Computed values

## KYIn2Cl6 [R3]
MACE-MPA-0 (machine-learned potential) results
G_H: 3.16 GPa
Hill-averaged Young's modulus: 8.70 GPa
elastic stiffness coefficient c11: 19.42 GPa
elastic stiffness coefficient c12: 15.12 GPa
elastic stiffness coefficient c13: 7.64 GPa
elastic stiffness coefficient c33: 12.99 GPa

## AuCuSnTe3 [P2_1/m]
PET-OMAD-S (machine-learned potential) results
G_H: 17.01 GPa
Hill-averaged Young's modulus: 45.58 GPa
ν_H: 0.340
polycrystalline P-wave velocity: 2.891 km/s
isotropic aggregate V_S: 1.424 km/s
Debye temperature from elastic constants: 162.5 K

## double perovskite Ca2LaTaO6
MACE-MPA-0 (machine-learned potential) results
G_H: 56.03 GPa
Hill-averaged Young's modulus: 146.5 GPa
ν_H: 0.307
polycrystalline P-wave velocity: 5.913 km/s
isotropic aggregate V_S: 3.121 km/s
Debye temperature from elastic constants: 427.8 K

## ScTaCo [P4/nbm]
MACE-MPA-0 (machine-learned potential) results
G_H: 37.04 GPa
Hill-averaged Young's modulus: 101.3 GPa
elastic stiffness coefficient c11: 196.2 GPa
elastic stiffness coefficient c12: 116.1 GPa
elastic stiffness coefficient c13: 94.21 GPa
elastic stiffness coefficient c33: 162.6 GPa

## Ta8Nb2Ni [C2/m]
PET-OMat-S (machine-learned potential) results
G_H: 39.92 GPa
Hill-averaged Young's modulus: 111.9 GPa
ν_H: 0.401
polycrystalline P-wave velocity: 4.087 km/s
isotropic aggregate V_S: 1.660 km/s
Debye temperature from elastic constants: 215.0 K

## cesium zinc trifluoride [Pm-3m]
PBEsol results
G_H: 35.65 GPa
Hill-averaged Young's modulus: 92.58 GPa
highest phonon frequency at q = 0 for the cell used in the calculation: 386.9 cm⁻¹
ν_H: 0.298
polycrystalline P-wave velocity: 4.660 km/s
isotropic aggregate V_S: 2.498 km/s

## Al3Se2S [P3m1], at 3 gigapascals
rev-vdW-DF2 results
G_H: 27.82 GPa
Hill-averaged Young's modulus: 70.98 GPa
elastic stiffness coefficient c11: 114.2 GPa
elastic stiffness coefficient c12: 36.93 GPa
elastic stiffness coefficient c13: 26.28 GPa

## MoZn2 [Cmcm]
PET-OMat-S (machine-learned potential) results
G_H: 59.49 GPa
Hill-averaged Young's modulus: 153.8 GPa
ν_H: 0.293
polycrystalline P-wave velocity: 4.922 km/s
isotropic aggregate V_S: 2.663 km/s
Debye temperature from elastic constants: 359.1 K

## ZnBe2S2Se [C222]
PBEsol results
G_H: 55.29 GPa
Hill-averaged Young's modulus: 138.4 GPa
ν_H: 0.251
polycrystalline P-wave velocity: 6.376 km/s
isotropic aggregate V_S: 3.675 km/s

## Rb2MgMnF6 [Fm-3m], spins ferromagnetic
PBEsol results
G_H: 37.53 GPa
Hill-averaged Young's modulus: 95.90 GPa
elastic stiffness coefficient c11: 122.7 GPa
elastic stiffness coefficient c12: 46.49 GPa
elastic stiffness coefficient c44: 37.16 GPa
highest spin moment of any atom: 4.551 Bohr magnetons

## La2FeO4 [Fmmm]
CHGNet 0.3.0 (machine-learned potential) results
G_H: 41.30 GPa
Hill-averaged Young's modulus: 112.0 GPa
highest phonon frequency at q = 0 for the cell used in the calculation: 750.1 cm⁻¹
ν_H: 0.356
polycrystalline P-wave velocity: 5.292 km/s
isotropic aggregate V_S: 2.500 km/s

## TaVS5 [P-1]
PET-OMAD-S (machine-learned potential) results
G_H: 40.74 GPa
Hill-averaged Young's modulus: 97.78 GPa
ν_H: 0.200
polycrystalline P-wave velocity: 4.635 km/s
isotropic aggregate V_S: 2.838 km/s
Debye temperature from elastic constants: 353.4 K

## Y5P4S [Immm]
PET-OMat-S (machine-learned potential) results
G_H: 57.06 GPa
Hill-averaged Young's modulus: 139.6 GPa
ν_H: 0.223
polycrystalline P-wave velocity: 6.009 km/s
isotropic aggregate V_S: 3.587 km/s
Debye temperature from elastic constants: 418.8 K

## Pt3FeNi4 [Pmm2]
MACE-MPA-0 (machine-learned potential) results
G_H: 80.04 GPa
Hill-averaged Young's modulus: 213.6 GPa
ν_H: 0.334
polycrystalline P-wave velocity: 4.807 km/s
isotropic aggregate V_S: 2.398 km/s
Debye temperature from elastic constants: 340.1 K

## Ce4Pt3GeIn2 [Amm2]
PET-OMat-S (machine-learned potential) results
G_H: 33.32 GPa
Hill-averaged Young's modulus: 88.40 GPa
ν_H: 0.326
polycrystalline P-wave velocity: 3.561 km/s
isotropic aggregate V_S: 1.808 km/s
Debye temperature from elastic constants: 210.4 K

## NbAlMo6 [P4/mmm]
PET-OMat-S (machine-learned potential) results
G_H: 74.01 GPa
Hill-averaged Young's modulus: 198.7 GPa
elastic stiffness coefficient c11: 313.1 GPa
elastic stiffness coefficient c12: 156.9 GPa
elastic stiffness coefficient c13: 161.1 GPa
elastic stiffness coefficient c33: 305.3 GPa